{"formula": "a-HfO2 with an OH site density of 6.7 sites/nm²", "case": "reaction O-H* + Ru(tmm)(CO)3 → O-Ru(CO)3(tmm·H)* (Ru(tmm)(CO)3 = tricarbonyl(trimethylenemethane)ruthenium) at a full inhibitor layer of acetic acid (bound by AcOH + OH* → C2H3O2* + H2O; 6.7 per nm²), less one molecule per cell,, 1.19 nm² periodic slab model", "xc": "ωB97M-V//r2SCAN+rVV10", "remark": "not checked against measurements; a surface atom is drawn up, over an unknown barrier; one patch of a glass that a learned potential made", "reaction energy with the products still adsorbed, referenced to the separated reactants [eV]": 0.44}
{"formula": "Si(111) covered by 1 ML H (one per top Si atom)", "case": "etch step (*Si)SiF3 → *SiF + SiF2(g) (SiF2 leaving), in-plane supercell area: 1.15 nm2", "xc": "rev-vdW-DF2//r2SCAN+rVV10", "remark": "r2SCAN+rVV10 missed its lab check on desorption", "E_rxn to the isolated products [eV]": 1.98, "energy to desorb the gaseous product [eV]": 0.23}
{"formula": "bare rhodium(111)", "case": "reaction MoCl5 → MoCl4* + Cl*, 0.99 nm² periodic slab model", "xc": "optB88-vdW//r2SCAN+rVV10", "remark": "not checked against measurements; its electronic state is in doubt; r2SCAN+rVV10's magnetism here may be an artefact", "adsorbed-product state energy with respect to the isolated reactants (with annealing of the surface) [eV]": -4.50}
{"formula": "surface reaction AlCl(ads) → Al(ads) + Cl(ads) on Al/Sc-terminated Al3Sc(111)", "xc": "r2SCAN+rVV10//rev-vdW-DF2", "remark": "this method puts whole depositions too far uphill", "reaction energy with each species adsorbed separately [eV]": -0.01}
{"formula": "the reaction RuO3(OH)* → RuO3* + OH* on Ru(0001)", "xc": "r2SCAN+rVV10//rev-vdW-DF2", "remark": "this method puts whole depositions too far uphill", "reaction energy with each species adsorbed separately [eV]": -0.37}
{"formula": "MgSiO3 in non-crystalline form", "case": "reaction Si-O + H2O → Si-OH + H-O of one molecule with one Si-O bond, single site picked for low TS energy, d(Si–O) = 1.55 Å, attacked Si coordination 4 O, leaving O coordination 1 Si + 1 Mg, ∠Si–O–Mg = 151°", "xc": "r2SCAN on r2SCAN+rVV10 geometries", "remark": "the same calculation in r2SCAN+rVV10 missed its lab check on reaction energies; a learned potential made the glass; other bonds change too; the search is unsure in glasses with a metal; the attacked bond doesn't fully break", "product-state energy with the free molecule plus empty glass as the zero of energy (negative = more stable) [eV]": -0.15}
{"formula": "reaction CHC* → CH* + C* on Si-terminated hexagonal MoSi2(10-11)", "xc": "RPBE//rev-vdW-DF2", "remark": "not checked against measurements", "reaction energy with each species adsorbed separately [eV]": 0.21}
{"formula": "Si0.5Ge0.5(100) 2×1 with a single Cl bonded to each dimer atom", "case": "etch step Cl(g) → Cl (on its neighbour Si), with the surface's Ge-Si parted (the first reaction of Cl• near the Ge-Si dimer bond of (*Si)2(*SiCl)GeCl), site with one Si atom initially bonded to one Cl (2.04 Å) and three Ge (2.38, 2.39, 2.46 Å), 1.22 nm² surface cell", "xc": "r2SCAN+rVV10", "remark": "not checked against measurements; a structure isn't fully relaxed; its electronic state is in doubt; one random arrangement of the alloy; without the halogen atom's spin-orbit coupling", "energy change from the separated reactants to the product [eV]": -1.67}
{"formula": "surface reaction N2* → 2 N* over the Si-terminated (10-12) plane of NbSi2", "xc": "RPBE//rev-vdW-DF2", "remark": "not checked against measurements; the surface itself rearranges", "reaction energy with each species adsorbed separately [eV]": -1.44}
{"formula": "amorphous Si3N4 surface with 4.3 NH2 nm⁻² and 4.3 NH nm⁻²", "case": "reaction BuNH2 → C4H10N* + H* (by N-H scission, opening one of the surface's Si-N bonds; BuNH2 = butylamine), 1.16 nm² periodic slab model", "xc": "HSE06-D3(BJ)//r2SCAN+rVV10", "remark": "not checked against measurements; its edge-sharing tetrahedra may be unusually reactive; one patch of a glass that a learned potential made; the slab has a lower form", "reaction energy with the products still adsorbed, referenced to the separated reactants [eV]": -0.65}
{"formula": "4H-SiC(0001), with one H on each top Si atom", "case": "reaction Si-H* + RuO4 → Si-(RuO4·H)*, 0.98 nm² cell", "xc": "HSE06-D3(BJ)//r2SCAN+rVV10", "remark": "not checked against measurements; on the hexagonally stacked one of this polytype's two terraces", "reaction energy with the products still adsorbed, referenced to the separated reactants [eV]": -3.86}
{"formula": "the reaction BH2F* → BHF* + H* on Mo(321)", "xc": "r2SCAN+rVV10//rev-vdW-DF2", "remark": "not checked against measurements", "reaction energy with each species adsorbed separately [eV]": -0.67}
{"formula": "SiI* + H* → HI* + Si* on the Ni-terminated δ-Ni2Si(100) surface (b < a < c)", "xc": "r2SCAN+rVV10//rev-vdW-DF2", "remark": "not checked against measurements; a bond is so stretched that an adsorbate may be little more than its pieces; the surface itself rearranges", "reaction energy with each species adsorbed separately [eV]": 1.14}
{"formula": "splitting of chemisorbed TaH3 into adsorbed TaH2 and a hydrogen adatom on Si-terminated TaSi2(10-12)", "xc": "RPBE//rev-vdW-DF2", "remark": "this method puts whole depositions too far uphill; the surface itself rearranges", "reaction energy with each species adsorbed separately [eV]": -0.05}
{"formula": "reaction Hdmap* → dmap* + H* on Si-terminated NiSi2(111)", "case": "Hdmap: 1-dimethylamino-2-propanol, dmap: 1-dimethylamino-2-propoxide", "xc": "optB88-vdW//rev-vdW-DF2", "remark": "not checked against measurements", "reaction energy with each species adsorbed separately [eV]": -1.18}
{"formula": "splitting of chemisorbed CH3NHC into adsorbed CH2NHC and a hydrogen adatom on Si-terminated CoSi2(111)", "xc": "r2SCAN+rVV10//rev-vdW-DF2", "remark": "not checked against measurements", "reaction energy with each species adsorbed separately [eV]": -0.05}
{"formula": "amorphous SiO2 with 4.1 OH per nm²", "case": "reaction [C4H10O2Si]H* + MoO2Cl2 → [C4H10O2Si]MoO2Cl* + HCl at a full inhibitor layer of butyltrihydroxysilane (bound by Si(nBu)(OH)3 + H* → SiC4H11O2* + H2O; 2.8 per nm²), less one molecule per cell,, 1.45 nm² cell", "xc": "optB88-vdW//r2SCAN+rVV10", "remark": "not checked against measurements; one patch of a glass that a learned potential made; the separated products may be too high; the slab has a lower form", "E(separated products) − E(separated reactants) [eV]": -0.34}
{"formula": "Ta2O5 in non-crystalline form", "case": "reaction Ta-O + H2 → Ta-H + H-O of one molecule with one Ta-O bond, one site chosen for a low-lying TS, d(Ta–O) = 1.92 Å, ∠Ta–O–Ta = 132°, 5 O on the attacked Ta, 2 Ta on the leaving O", "xc": "r2SCAN+rVV10", "remark": "this method missed its lab check on reaction energies; a learned potential made the glass; the search is unsure in glasses with a metal; reducing the cations instead may be far more favourable; the attacked bond doesn't fully break", "product-state energy with the free molecule plus empty glass as the zero of energy (negative = more stable) [eV]": 0.46}
{"formula": "the reaction Mo(N(CH3)2)3(NH)* → Mo(N(CH3)2)3* + NH* on Mo/N-terminated β-Mo2N(001)", "xc": "r2SCAN+rVV10//rev-vdW-DF2", "remark": "this method puts whole depositions too far uphill", "reaction energy with each species adsorbed separately [eV]": -0.06}
{"formula": "formation of HfN* and I* from adsorbed HfNI on (100)-oriented HfN with Hf/N surface termination", "xc": "optB88-vdW//rev-vdW-DF2", "remark": "this method puts whole depositions too far uphill; the program warned about an electronic state", "reaction energy with each species adsorbed separately [eV]": 0.30}
{"formula": "the reaction Ti(NH2)Cl4* → Ti(HCl)(NH)Cl3* on N/Ti-terminated TiN(100)", "xc": "optB88-vdW//rev-vdW-DF2", "remark": "this method puts whole depositions too far uphill", "reaction energy with each species adsorbed separately [eV]": 1.29}
{"formula": "cleavage of hydrogen from surface-bound CH3CH2CH2C, with CH3CH2CHC and H both staying adsorbed, on θ-CuAl2(001) terminated by aluminum", "xc": "optB88-vdW//rev-vdW-DF2", "remark": "not checked against measurements", "reaction energy with each species adsorbed separately [eV]": 0.60}
{"formula": "fluorine-passivated β-Ga2O3(010) with 11.6 fluorine atoms per nm²", "case": "ligand transfer F* + BBr3 → Br* + BFBr2, which hands Br to a top Ga atom (originally bonded to 3 F and 2 O), in-plane supercell area: 1.37 nm2", "xc": "HSE06-D3(BJ)//r2SCAN+rVV10", "remark": "not checked against measurements; the ligand ends on another atom; the surface is metastable, as it has a lower form", "energy of reaction between the separated reactants and the separated products [eV]": -1.24}
{"formula": "PF2* → PF* + F* on Al/Ni-terminated NiAl(110)", "xc": "optB88-vdW//rev-vdW-DF2", "remark": "not checked against measurements", "reaction energy with each species adsorbed separately [eV]": -0.88}
{"formula": "reaction Hacac* → acac* + H* on Al-terminated RuAl(100)", "case": "Hacac: acetylacetone (enol), acac: acetylacetonate", "xc": "rev-vdW-DF2", "remark": "not checked against measurements", "reaction energy with each species adsorbed separately [eV]": -0.04}
{"formula": "clean (110) surface of Nb", "case": "reaction SiMe3(NMe2) → SiMe3* + NMe2* (dissociative adsorption), 1.23 nm² simulation cell", "xc": "RPBE//r2SCAN+rVV10", "remark": "not checked against measurements", "energy change on going from the separated reactants to the product [eV]": -0.10}
{"formula": "amorphous Si40C44H60 (SiC:H, [H] = 42 at.%)", "case": "reaction Si-CH3 + NH3 → Si-NH2 + CH4 of one molecule with one Si-CH3 bond, one 1.85 Å bond, chosen for its low-lying saddle point, between the attacked Si (bonded to 4 C) and the leaving C (bonded to 3 H and 1 Si, at 105°, 111° and 116° to the bond)", "xc": "r2SCAN on r2SCAN+rVV10 geometries", "remark": "the same calculation in r2SCAN+rVV10 missed its lab check on reaction energies; the glass is a bond-switching model", "net reaction energy (zero at infinitely separated molecule and glass, byproduct evolved as free gas, exothermic negative) [eV]": -0.87}
{"formula": "scission of CH3CHCH2* into CH3CHCH* and H* on γ-TiAl(110) terminated by Al", "xc": "r2SCAN+rVV10//rev-vdW-DF2", "remark": "not checked against measurements; the slab's lower magnetic state isn't used", "reaction energy with each species adsorbed separately [eV]": -0.62}
{"formula": "bare W(110)", "case": "reaction MoF6 → MoF5* + F* at a full inhibitor layer of 3-hexyne (bound by hexyne → C6H9* + ½ H2; 3.4 per nm²), less one molecule per cell,, 1.48 nm² cell", "xc": "optB88-vdW//r2SCAN+rVV10", "remark": "not checked against measurements", "reaction energy with the products still adsorbed, referenced to the separated reactants [eV]": -4.12}
{"formula": "elementary step P(CH3)3* + * → P(CH3)2* + CH3* on Cu(111)", "xc": "rev-vdW-DF2", "remark": "not checked against measurements", "reaction energy with each species adsorbed separately [eV]": 0.85}
{"formula": "clean Si(001)-2x1, Sb top layer", "case": "reaction In (adatom) + Sb (top layer) → In (top layer) + Sb (adatom) (an adatom's exchange into the top layer), 2.36 nm² simulation cell", "xc": "HSE06-D3(BJ)//r2SCAN+rVV10", "remark": "not checked against measurements; its electronic state is in doubt", "ΔrE [eV]": 1.20, "reaction energy to the product at the most stable site found [eV]": 0.73}
{"formula": "RhH(PF3)2* → Rh(PF3)2* + H* on Al/Rh-terminated RhAl(110)", "xc": "optB88-vdW//rev-vdW-DF2", "remark": "this method puts whole depositions too far uphill", "reaction energy with each species adsorbed separately [eV]": -0.25}